First-principles data

| formula | symmetry | case | functional | remark | result |
|---|---|---|---|---|---|
| monoclinic O2Zr | No. 14 | Ta incorporated on the Zr sublattice adjacent to Al incorporated on the Zr sublattice, charge -1, spin 1/2, about C1 symmetry, nucleus: Zr with 7 O at 2.04 to 2.28 Å, 3.4 Å from the atom with the most spin | PBEsol on HSE06 geometries | hardly checked against measurements for such a metal; the isotropic part is numerically unsure by about 3 MHz; the isotropic part lacks core polarization | ⁹¹Zr Fermi contact term A_iso -12.4 MHz |
| alpha-quartz O2Si | - | N incorporated on the O sublattice adjacent to Ga incorporated on the Si sublattice, lowest-energy configuration for each charge state | HSE06 | the supercell may bias an open shell's anisotropy; not checked against measurements | lowest eigenvalue of the elastic dipole tensor in charge state -1, with the Fermi level at the VBM (positive for lattice expansion) 0.4 eV; P2 (principal elastic dipole components ordered P1 ≤ P2 ≤ P3, positive = expansive), q = -1, EF = E_VBM 1.4 eV; largest principal value of the elastic dipole tensor in charge state -1 with the Fermi level at the VBM (positive for lattice expansion) 5.4 eV |
| monolayer GaInTe3 in the α-In2Se3 structure with atomic sequence Te–Ga–Te–In–Te from bottom to top | - | reversed state with the fourfold cation uppermost, in-plane lattice held at the polar value, polar state having the fourfold cation beneath | GGA-PBEsol | not checked against measurements; the gap closes away from the polar form, so it's sensitive to the k-mesh | total-energy difference E − E(polar) 289.70 meV per 5-atom cell |
| hydroxylated monoclinic HfO2(-111), with 2.3 terminal OH and 2.3 bridging OH per nm² | - | surface Hf atom (bonded to 6 O, and to C of the adsorbate; 1.6 Å below the adsorbate-free surface's top heavy atom) beside the adsorbed product of the step O-H* + AlMe3 → O-AlMe2* + CH4, coverage 0.76 per nm² | r2SCAN ΔSCF on r2SCAN+rVV10 geometries | its lab check passed, but had no case like this; its calibration, in a metal, may not carry over; the product may have lower forms; less sure for a transition metal in a compound | Hf 4f7/2 binding energy (referenced to the vacuum level of the adsorbate-free surface, calibrated to one measured line) 21.55 eV |
| gas-phase silyl group transfer between InF3 and SiH2Cl2 producing In(SiHCl2)F2 and HF | - | - | transition-state theory with Eckart tunneling on r2SCAN-D4//ωB97X-D3(BJ) | not checked against measurements | log₁₀ of the rate coefficient in cm³ molecule⁻¹ s⁻¹ at 100 °C in the high-pressure limit -23.9; log₁₀ of the rate coefficient in cm³ molecule⁻¹ s⁻¹ at 200 °C in the high-pressure limit -21.8; log₁₀ of the rate coefficient in cm³ molecule⁻¹ s⁻¹ at 300 °C in the high-pressure limit -20.4; log₁₀ of the rate coefficient in cm³ molecule⁻¹ s⁻¹ at 400 °C in the high-pressure limit -19.4 |
| θ-Al2O3 | No. 12 | Sn interstitial defect, in the lowest-energy configuration along its migration path | r²SCAN | a rival form or path lies close; not checked against measurements | minimum principal component of the elastic dipole tensor for q = 0 (positive = expansive) 18.1 eV; middle principal value of the elastic dipole tensor Pij at q = 0 (positive = expands the crystal) 33.5 eV; largest principal value of the elastic dipole tensor in charge state 0 (positive for lattice expansion) 56.8 eV |
| bare Si0.5Ge0.5(100), with buckled dimers (p(2×2)) | - | surface Si atom (bonded to Si and 2 Ge, and to As of the adsorbate; 0.4 Å below the adsorbate-free surface's top heavy atom) beside reacted AsH3 (split into AsH2 (on Si) and H (on Si)), coverage 0.82 per nm² | HSE06 ΔSCF on r2SCAN+rVV10 geometries | its lab check passed, but had no case like this; one random arrangement of the alloy; other products may be lower | Si 2p3/2 binding energy (referenced to the vacuum level of the adsorbate-free surface, calibrated to one measured line) 104.11 eV; Si 2p3/2 binding energy shift relative to the substrate peak -0.11 eV |
| amorphous In-Ga-Zn oxide (In:Ga:Zn = 3:1:1) | - | In atom (with a share of the trapped electrons; neighbours O at 2.14, 2.16, 2.24 and 2.30 Å; nearest metal In at 2.91 Å; 1.85 Å from the defect) at an O vacancy with one H 3.4 Å away (charge -1; as H on metal; the missing O was bonded to 2 In, 1 Ga and 1 Zn; the metals nearest to the vacant site are In at 1.9 Å, In at 1.9 Å, In at 2.5 Å, Zn at 2.5 Å and Ga at 3.3 Å) | LAK on r2SCAN geometries | such values missed their lab check, which had only other elements; a learned potential made the glass; metals trap two of the electrons, and in HSE06 such forms are almost never as stable as charge +1; the sign means little, as η is near 1 | ¹¹⁵In quadrupolar coupling constant C_Q -202 MHz; quadrupole asymmetry parameter η 0.99 |